Calculated properties

Al15 Au1 Cu4 La5 in I4mm; r2SCAN; ε2 at 3 eV excluding the intraband (Drude) term 17; ε2 at 5 eV excluding the intraband (Drude) term 9.1